DFT results

VOF$_3$ in P1 by r2SCAN+rVV10 → exfoliation energy without layer relaxation 21.4 meV/Å^2, interlayer spacing in the crystal 3.92 angstrom, closest interlayer contact distance 2.77 angstrom
Zn$_2$SiO$_4$-III, zinc-site europium (Eu$_{\mathrm{Zn}}$), at the defect's most favorable μ limit by r2SCAN with HSE06 band edges → energy of defect formation with the Fermi level at the gap centre 0.71 eV
1T-SnSe$_2$, selenium-site arsenic (As$_{\mathrm{Se}}$) by r2SCAN+rVV10 with HSE06 band edges → transition level ε(1+/3+) measured from the VBM 0.75 eV, transition level ε(1+/3+) measured down from the CBM 0.55 eV, transition level ε(1−/1+) measured from the VBM 0.81 eV, transition level ε(1−/1+) measured down from the CBM 0.50 eV
CuGa2AsSe2 in I-4m2, Ga vacancy, in the growth that favours it most by r2SCAN with HSE06 band edges (remark: further charges may be stable) → ΔE$_f$(q = -1) with the Fermi energy at the VBM 2.90 eV, ΔE$_f$(q = -2) with the Fermi energy at the VBM 3.13 eV, ΔE$_f$(q = -3) with the Fermi energy at the VBM 3.72 eV
Hf2Pd2InSb in I-42d, (001) surface, ending in half a plane of Pd over Hf2InSb, from the bulk band edges by HSE06 → E$_{vac}$ − E$_{CBM}$ 3.8 eV
MgZnSn$_2$As$_4$ in I-4, interstitial hydrogen atom (H$_{\mathrm{i}}$), at the defect's most favorable μ limit by r2SCAN+rVV10 with HSE06 band edges (remark: further charges may be stable) → energy of defect formation with the Fermi level at the gap centre 1.37 eV
Cd$_3$Se$_2$S in Cc, (010) facet, top layer Cd$_2$SeS, then Cd$_2$Se$_2$, from the bulk band edges by r2SCAN+rVV10 → VBM depth below vacuum 6.0 eV
La$_{21}$Mn$_8$C$_{12}$Bi$_7$ in Fm-3m, (100) facet, top layer a half layer of C, then La$_5$Bi$_5$ by r2SCAN → work function 3.1 eV